DFT results

Task: estimate the r²SCAN result for an O atom (bonded to 3 In; 3.34 Å from the defect) at an O vacancy (charge +2; the missing O was bonded to 4 In; nearest metals In at 2.1 Å, In at 2.3 Å, In at 2.6 Å, In at 2.7 Å and In at 3.3 Å) in In2O3 in the amorphous phase (remark: such values missed their lab check; a learned potential made the glass).
Answer: C_Q (e²qQ/h) of ¹⁷O 4.09 MHz and quadrupolar asymmetry 0.46

Task: estimate the r²SCAN with semicore states result for an O atom (bonded to 2 Ga and 1 Zn at 1.80 to 1.97 Å) in amorphous In-Ga-Zn oxide (In:Ga:Zn = 2:3:1) (defect-free, quenched sample 6) (remark: such values missed their lab check; a learned potential made the glass).
Answer: C_Q (e²qQ/h) of ¹⁷O 5.47 MHz

Task: estimate the r²SCAN with semicore states result for an O atom (bonded to 2 Ga and 1 Zn at 1.81 to 2.06 Å) in non-crystalline Ga-Zn oxide of metal composition Ga:Zn = 2:1 (non-defective cell, melt-quench realization 8) (remark: such values missed their lab check; a learned potential made the glass).
Answer: C_Q (e²qQ/h) of ¹⁷O 4.94 MHz

Task: estimate the LAK on r²SCAN geometries result for an O atom (bonded to 4 In at 2.15 to 2.48 Å) in non-crystalline In-Zn oxide of metal composition In:Zn = 5:1 (non-defective cell, melt-quench realization 5) (remark: such values missed their lab check; a learned potential made the glass; the sign means little, as η is near 1).
Answer: C_Q (e²qQ/h) of ¹⁷O 1.52 MHz

Task: estimate the HSE06 on r²SCAN geometries result for an O atom (bonded to 1 Ga and 3 Zn; 2.69 Å from the defect) at interstitial H (charge +1; as a hydroxyl; nearest metals Ga at 2.4 Å, Ga at 2.4 Å, Zn at 2.5 Å, Zn at 2.6 Å and Zn at 2.9 Å) in non-crystalline Ga-Zn oxide of metal composition Ga:Zn = 1:1 (remark: such values missed their lab check; a learned potential made the glass).
Answer: C_Q (e²qQ/h) of ¹⁷O 3.57 MHz

Task: estimate the HSE06 on r²SCAN geometries result for an O atom (bonded to 3 Ga; 3.27 Å from the defect) at an O vacancy holding one H (charge -1; as H on metal; the missing O was bonded to 3 Ga; nearest metals Ga at 1.9 Å, Ga at 2.0 Å, Ga at 2.5 Å, Ga at 2.9 Å and Zn at 3.0 Å) in amorphous Ga-Zn oxide (Ga:Zn = 5:1) (remark: such values missed their lab check; a learned potential made the glass; metals trap two of the electrons; includes a lasting rearrangement of the glass; the sign means little, as η is near 1).
Answer: C_Q (e²qQ/h) of ¹⁷O 3.92 MHz

Q: What does r²SCAN give for an O atom (bonded to 3 Ga; 2.57 Å from the defect) at interstitial H (charge -1; as H on metal; nearest metals Ga at 1.6 Å, In at 2.1 Å, Ga at 3.0 Å, Ga at 3.0 Å and Ga at 3.3 Å) in amorphous In-Ga oxide (In:Ga = 1:5) (remark: such values missed their lab check; a learned potential made the glass; usually not the lowest form at this charge)?
A: The C_Q (e²qQ/h) of ¹⁷O is 4.17 MHz and the quadrupolar asymmetry is 0.59.

Task: estimate the HSE06 on r²SCAN geometries result for an O atom (bonded to 2 In, 1 Ga and 1 Zn; 3.28 Å from the defect) at an O vacancy (charge +2; the missing O was bonded to 1 In, 1 Ga and 2 Zn; nearest metals Zn at 2.2 Å, Ga at 2.3 Å, Zn at 2.4 Å, In at 2.6 Å and Zn at 3.4 Å) in non-crystalline In–Ga–Zn oxide with [In]:[Ga]:[Zn] = 2:1:3 (remark: such values missed their lab check; a learned potential made the glass).
Answer: C_Q (e²qQ/h) of ¹⁷O 2.54 MHz

Q: What does r²SCAN give for an O atom (bonded to 2 In and 2 Ga; 3.42 Å from the defect) at interstitial H (charge -1; as a hydroxyl; nearest metals Ga at 2.3 Å, Ga at 2.5 Å, In at 2.5 Å, Ga at 2.9 Å and In at 3.0 Å) in non-crystalline In-Ga oxide of metal composition In:Ga = 1:2 (remark: such values missed their lab check; a learned potential made the glass; metals trap two of the electrons, and in HSE06 such forms are almost never as stable as charge +1; includes a lasting rearrangement of the glass)?
A: The C_Q (e²qQ/h) of ¹⁷O is 1.63 MHz and the quadrupolar asymmetry is 0.21.

Task: estimate the HSE06 on r²SCAN geometries result for an O atom (bonded to 2 In and 1 Ga; 2.39 Å from the defect) at interstitial H (charge -1; as a hydroxyl; nearest metals Ga at 2.4 Å, In at 2.6 Å, Ga at 2.8 Å, In at 3.0 Å and In at 3.1 Å) in non-crystalline In-Ga oxide of metal composition In:Ga = 2:1 (remark: such values missed their lab check; a learned potential made the glass; metals trap two of the electrons, and in HSE06 such forms are almost never as stable as charge +1).
Answer: C_Q (e²qQ/h) of ¹⁷O 5.69 MHz

Q: What does LAK on r²SCAN geometries give for an O atom (bonded to 1 Ga and 2 Zn; 3.84 Å from the defect) at interstitial H (charge -1; as H on metal; nearest metals Ga at 1.6 Å, Zn at 2.9 Å, Zn at 3.1 Å, Ga at 3.2 Å and Zn at 3.4 Å) in amorphous Ga-Zn oxide (Ga:Zn = 1:2) (remark: such values missed their lab check; a learned potential made the glass; usually not the lowest form at this charge)?
A: The C_Q (e²qQ/h) of ¹⁷O is 3.95 MHz.

Q: What does r²SCAN give for an O atom (bonded to 1 Ga and 2 Zn; 3.10 Å from the defect) at an O vacancy holding one H (charge -1; as H on metal; the missing O was bonded to 1 In, 1 Ga and 1 Zn; nearest metals In at 1.9 Å, Ga at 2.0 Å, Zn at 2.4 Å, In at 2.5 Å and Ga at 3.0 Å) in non-crystalline In–Ga–Zn oxide with [In]:[Ga]:[Zn] = 3:2:1 (remark: such values missed their lab check; a learned potential made the glass; it may ionize in a larger cell; metals trap two of the electrons, and in HSE06 such forms are almost never as stable as charge +1; includes a lasting rearrangement of the glass)?
A: The C_Q (e²qQ/h) of ¹⁷O is 4.13 MHz and the quadrupolar asymmetry is 0.39.